Simulation summary

Within RPBE, the (0 1 0) facet of orthorhombic NiGe (No. 62) (5.1 Å thick film) is found to have a surface energy of 1.30 J/m².

Cl substituting for S in antifluorite Li2S (Fm-3m) (5% Cl) was studied in r²SCAN, where its lattice constant a equals 5.698 Å, its mean distance from the doped site to its 8 nearest neighbours equals 2.627 Å and its change in volume per atom equals 0.364 %.

A neutral vacancy on the C sublattice in MoWCSi (No. 156) (36-atom cell, μ$_{i}$ = μ$_{i}$(pure element)) was studied in MACE-MPA-0 (machine-learned potential) (remark: doubtful: it relaxed to a cell whose proportions differ from the given one's by over 8%), where its formation energy equals 1.18 eV.

A sheet of TiSnSe4 (P2/m) (1 layer) was studied in LDA, where its density of states within about 0.2 eV of the Fermi level equals 0.208 states/eV per atom.

A neutral vacancy on the O sublattice in α-quartz SiO$_{2}$ (27-atom supercell, O-rich conditions) was studied in GGA-PBEsol, where its formation energy equals 5.40 eV.

Within LDA, a 2D sheet of NbBiS$_{2}$Se$_{2}$ (No. 6) (3-layer slab) (remark: doubtful) is found to have an electron affinity of 5.57 eV.

The (11$\bar{2}$0) facet of NiRuSi$_{4}$ (No. 166) (7.7 Å thick film) was studied in GGA-PBE (remark: doubtful: it includes the strain energy of another functional's geometry), where its surface energy equals 1.24 J/m².

Within GGA-PBEsol, the (11-20) surface of AlCu (R-3m) (5.5 Å film) is found to have a surface energy of 1.35 J/m².

Within GGA-PBEsol, a (001) thin film of Al$_{3}$Ru$_{2}$ (thickness of about 7 Å, with substitution of the outermost Al by Ge) is found to have a work function of 4.49 eV.

Hf$_{2}$SrBaO$_{6}$ (No. 65) was studied in optB88-vdW (remark: doubtful: it includes the strain energy of another functional's geometry), where its formation energy equals -3.72 eV per atom.

ThS (No. 225) was studied in LDA (remark: doubtful), where its mean Fermi velocity equals 5.425 10⁵ m/s.

Within GGA-PBEsol, Ga$_{3}$InN$_{4}$ (No. 156) is found to have a lattice constant a of 3.263 Å, a lattice constant c of 10.71 Å, a density of 6.388 g/cm³, a mean distance to the nearest neighbour of 1.961 Å and a mean distance from In to its 4 nearest neighbours of 2.102 Å.

Within r²SCAN, B substituting for C in Nb2CP (P63/mmc) (1 in 8) is found to have a lattice constant a of 3.311 Å, a lattice constant c of 11.54 Å, a mean distance from the doped site to its 6 nearest neighbours of 2.267 Å and a change in volume per atom of 0.401 %.

rock-salt VC (No. 225) was studied in rev-vdW-DF2, where its density of states within about 0.4 eV of the Fermi level equals 0.556 states/eV per atom.

Within HSE06@PBE, a neutral vacancy on the S sublattice in α-MgSO$_{4}$ (36-site supercell) is found to have a calculated widest gap near the Fermi level of 6.151 eV and a calculated gap between filled and empty levels of 6.151 eV.

Within WC, the (100) surface of TiCrO4 (Pmn21) (4.4 Å film) is found to have an electron affinity of 4.62 eV.